{"compound": "tetragonal CdPd2La2", "space_group": "P4/mbm, #127", "method": "MACE-MPA-0 (machine-learned potential)", "heat of formation [eV per atom]": -0.8}
{"compound": "SrNa2SiTe4", "space_group": "I222", "method": "DFT-HSE06", "heat of formation [eV per atom]": -0.9}
{"compound": "tetragonal Ni12Pd3Mn", "space_group": "P4/mmm, #123", "method": "PET-OMat-S (machine-learned potential)", "heat of formation [eV per atom]": 0.0}
{"compound": "orthorhombic CdZn2S3", "space_group": "Cmc21, #36", "method": "optB88-vdW", "remark": "doubtful: it includes the strain energy of another functional's geometry", "heat of formation [eV per atom]": -0.9}
{"compound": "C6H4ClN3", "space_group": "P-1", "method": "r²SCAN+D3(BJ)", "heat of formation [eV per atom]": 0.0}
{"compound": "rhombohedral AgAu", "space_group": "R-3m, #166", "experiment": "Ag0.5Au0.5 (alloy, Fm-3m): formation enthalpy -0.95 kcal/mol (solid solution)", "method": "DFT-HSE06", "remark": "doubtful: it includes the strain energy of another functional's geometry", "heat of formation [eV per atom]": 0.0}
{"compound": "tetragonal In4IrSc5", "space_group": "P4/mmm, #123", "method": "DFT-PBEsol", "heat of formation [eV per atom]": -0.6}
{"compound": "monoclinic SnGe2SSe5", "space_group": "Cm, #8", "method": "r²SCAN+D3(BJ)", "heat of formation [eV per atom]": -0.3}
{"compound": "C11H12FAtN4O3", "space_group": "P1", "method": "r²SCAN+D3(BJ)", "remark": "doubtful: the cell isn't fully relaxed", "heat of formation [eV per atom]": -0.3}
{"compound": "tetragonal Zn2NiIr2MnTa2", "space_group": "P-4m2, #115", "method": "DFT-PBEsol", "heat of formation [eV per atom]": -0.4}
{"compound": "rhombohedral NaCl3", "space_group": "R-3m, #166", "method": "PBEsol+D3(BJ)", "heat of formation [eV per atom]": -1.0}
{"compound": "cubic WZnBa2O6", "space_group": "Fm-3m, #225", "method": "r²SCAN+rVV10", "heat of formation [eV per atom]": -2.8}
{"compound": "TiTa4W5", "space_group": "P4/mmm", "method": "LAK", "remark": "doubtful: it includes the strain energy of another functional's geometry", "heat of formation [eV per atom]": 0.0}
{"compound": "CsCl-type IrTi", "method": "DFT (LDA)", "heat of formation [eV per atom]": -0.8}
{"compound": "tetragonal PdMn2Sc3", "space_group": "P4/mmm, #123", "method": "DFT-r2SCAN", "remark": "doubtful: it includes the strain energy of another functional's geometry", "heat of formation [eV per atom]": -0.3}
{"compound": "rhombohedral Ga4Te2SeS", "space_group": "R3m, #160", "method": "rev-vdW-DF2", "heat of formation [eV per atom]": -0.5}
{"compound": "orthorhombic HgPt2Ca2", "space_group": "Immm, #71", "method": "PET-OMat-S (machine-learned potential)", "heat of formation [eV per atom]": -0.8}
{"compound": "hexagonal Ir3Nb", "space_group": "P63/mmc, #194", "method": "rVV10", "heat of formation [eV per atom]": -0.6}
{"compound": "MgSbSe2I", "space_group": "C2/m", "method": "PET-OMAD-S (machine-learned potential)", "heat of formation [eV per atom]": -0.8}
{"compound": "trigonal Hf3C2N", "space_group": "P-3m1, #164", "method": "DFT-PBEsol", "heat of formation [eV per atom]": -1.4}
{"compound": "cubic SnPtZr6", "space_group": "Pm-3, #200", "method": "OFR2", "heat of formation [eV per atom]": -0.5}
{"compound": "orthorhombic SnAl2GaIrSc3Ge", "space_group": "Ima2, #46", "method": "DFT-HSE06", "heat of formation [eV per atom]": -0.9}
{"compound": "WTa3Se8", "space_group": "P-6m2", "method": "DFT (LDA)", "remark": "doubtful: it includes the strain energy of another functional's geometry", "heat of formation [eV per atom]": -0.8}
{"compound": "trigonal TiZr2S6", "space_group": "P-31c, #163", "method": "vdW-DF3-opt1", "remark": "doubtful: it includes the strain energy of another functional's geometry", "heat of formation [eV per atom]": -1.6}